First-principles data

When HfNbO4 in Cmmm is calculated with r²SCAN, the m*_h,∥c is 0.68 m_0, the b-axis hole mass m_h,b is 6.5 m_0 and the a-axis hole mass m_h,a is 13 m_0.